First-principles data

Calculations on bis(ethylcyclopentadienyl)ruthenium adsorbed on a full inhibitor layer of bis(dimethylamino)dimethylsilane (bound by SiMe2(NMe2)2 + H* → SiC4H12N* + C2H7N; 1.4 per nm²) on Cu native-oxide surrogate, Cu2O(100) with 5.6 bridging OH per square nanometer (1.43 nm² surface unit cell) with r2SCAN+rVV10 (remark: not checked against measurements) yield a molecular adsorption energy (negative if bound) of -0.86 eV.

With LAK on r2SCAN geometries, we obtain for a 3C-SiC crystal (F-43m) with 1.8×10²¹ arsenic atoms per cubic centimeter incorporated on 3.7% of its carbon sites (periodic charge-neutral doping, pristine r2SCAN lattice constants, SOC not included) (remark: not checked against measurements) a shift of the valence band edge on doping (aligned at the host's cores) of 0.131 eV, a spectral weight kept by the valence band edge of 81 %, a share of the valence band edge on As of 13 %, a shift of the conduction band edge on doping (aligned at the host's cores) of -0.211 eV, a spectral weight kept by the conduction band edge of 97 % and a share of the conduction band edge on As of 3.1 %.

With r2SCAN+rVV10, we obtain for bis(1-dimethylamino-2-methyl-2-propoxo)tin adsorbed on hydroxylated α-Al2O3(0001), with 15.3 bridging OH per nm² (associative (non-dissociative) adsorption at 0.73 nm⁻²) (remark: not checked against measurements; partly dissociated, with a bond stretched by over 18%) an adsorption energy (negative if bound) of -1.41 eV.

With ωB97X-D3(BJ), we obtain for the precursor complex for the gas-phase MoOCl4 + SiH2 → MoO(SiH2Cl)Cl3 insertion (S = 0) an entropy at 298 K and 1 bar relative to the separated reactants of -149.5 J/(mol K), a Mo-H distance (additional bond between the two reactants) of 2.07 Å, a Mo-H Mayer bond order (additional bond between the two reactants) of 0.30 and a total Hirshfeld charge on the first reactant's atoms of 0.13 e.

With r²SCAN, we obtain for an O atom (neighbours Zn at 1.96 Å (which has 4 O), Zn at 2.09 Å (4 O), In at 2.20 Å (6 O), In at 2.40 Å (6 O); H at 2.23 Å; 2.23 Å from the defect) at interstitial H (charge 0; as H on metal; nearest metals Zn at 1.7 Å, Zn at 1.9 Å, Zn at 2.5 Å, Zn at 3.1 Å and Zn at 3.1 Å) in a-InZnO (In:Zn = 1:1) (remark: a learned potential made the glass; the structure isn't a minimum in HSE06; this form is never the stable one in HSE06) a net s spin on the atom (in its PAW sphere) of 0.006 electrons and a net p spin on the atom (in its PAW sphere) of 0.112 electrons.

With rev-vdW-DF2, we obtain for the band of the bend of OH bonded to Si (mixed with the motion of the slab's own bonds; Si-O stretch of OH bonded to Si; the higher in wavenumber of 2 such; 4 modes per cell) at the reacting site before the step O-H* + Hf(OMe)4 → O-Hf(OMe)3* + MeOH on α-cristobalite SiO2(101) surface with 4.9 single silanol groups per nm² (1.6 nm² supercell) (remark: not checked against measurements) an infrared intensity (per cell, field normal to the surface) of 110 km/mol.

Calculations on an O atom (bonded to 3 In and 1 Zn at 1.90 to 2.24 Å) in reduced-density amorphous InGaZnO4 (ρ = 4.75 g cm⁻³) (sample 6, generated by quenching, no defect introduced) with HSE06 on r2SCAN geometries (remark: such values missed their lab check; a learned potential made the glass) yield a quadrupole coupling C_Q of ¹⁷O of 1.87 MHz.

With r2SCAN with HSE06 band edges, we obtain for Hf-site Au in polar orthorhombic hafnium dioxide [#29] (remark: spin-orbit coupling matters here, and is left out; less sure for a partly filled d or f shell; the host's gap may be too narrow) a transition level above valence band (+1/0) of 1.32 eV, a transition level below conduction band (+1/0) of 4.76 eV, a transition level above valence band (0/-1) of 1.67 eV, a transition level below conduction band (0/-1) of 4.41 eV, a transition level above valence band (-1/-2) of 2.98 eV and a transition level below conduction band (-1/-2) of 3.10 eV.

With r2SCAN on r2SCAN+rVV10 geometries, we obtain for intact adsorbed BCl3 on pristine Al(111) (θ = 0.91 nm⁻²) a work function with the adsorbate of 4.63 eV.

Calculations on Ga-site Mn in hexagonal gallium(III) nitride (charge state +2, S = 1, approximately C_3v symmetry) with PBEsol on HSE06 geometries yield a net spin on all the Ga atoms of 0.13 electrons, a net spin on all the Mn atoms of 1.78 electrons and a net spin on all the N atoms of 0.09 electrons.

Calculations on a C atom (bonded to 3 H and C) of intact adsorbed EtOH on bare Si(100), with buckled dimers (p(2×2)) (coverage 0.85 per nm²) with r2SCAN+rVV10 yield a bond length C-H of 1.09 Å, a bond length C-C of 1.50 Å and a height above the adsorbate-free surface's top heavy atom of 2.9 Å.

Calculations on trimethylaluminium adsorbed on bare Ru(0001) (1.01 nm² cell) with transition-state theory on rev-vdW-DF2//r2SCAN+rVV10 (remark: this method missed its lab check on desorption) yield a Arrhenius activation energy of molecular desorption (250 °C) of 1.76 eV, a log10 of the rate constant of molecular desorption in s⁻¹ (150 °C) of -1.8, a log10 of the rate constant of molecular desorption in s⁻¹ (250 °C) of 2.2, a log10 of the rate constant of molecular desorption in s⁻¹ (350 °C) of 4.9 and a log10 of the rate constant of molecular desorption in s⁻¹ (450 °C) of 6.8.

With ωB97M-V/C-PCM//B3LYP-D4, we obtain for the breaking of the Si-C bond in a cluster model of SiC or SiCO, Si(OH)3-CH2CH2SiH3, through acid hydrolysis with H3O⁺ in water (plus 3 explicit H2O, etchant conc. 1 M, proceeding directly with no adduct on a path other than the lowest found) (remark: this method missed its lab check; probably too high, as the hydronium must stay beside the bond) a Gibbs energy barrier at 25 °C (largest rise from the reactants or any minimum reached first) of 220.6 kJ/mol.

Calculations on an unsupported Ø 1.33 nm nanowire with [110] axial orientation, made of tantalum metal [#229] (periodic cell containing 36 atoms) with r²SCAN (remark: magnetic here, unlike the bulk, perhaps spuriously) yield a mean change in bond length on relaxing from the ideal cut of -2.1 % and a largest distance between nuclei across the wire of 12.0 Å.

Calculations on the reaction Ni(iPr-dad)2* → Ni(iPr-dad)* + iPr-dad* on Ni-terminated δ-Ni2Si(100) (axes b < a < c) (iPr-dad: 1,4-diisopropyl-1,4-diazabutadiene) with optB88-vdW//rev-vdW-DF2 (remark: the same calculation in rev-vdW-DF2 missed its lab check) yield an activation barrier from the adsorbed reactant of 0.97 eV and an energy of the transition state relative to the gas-phase reactant of -1.34 eV.

With B3LYP-D4/C-PCM, we obtain for the fifth transition state in the aqueous cleavage of the Si-O bond of SiF3-OSi(OH)3 (a cluster model of SiO2) by NH3 (3 further explicit waters, etchant at 1 mol/L, associative path; at this point: Si-O breaks) a Si-O distance (bond to the leaving group) of 2.592 Å and a magnitude of the imaginary frequency of 59 cm-1.